## BiIrS (Pca2_1, no. 29)
r2SCAN results
bulk modulus K: 139 GPa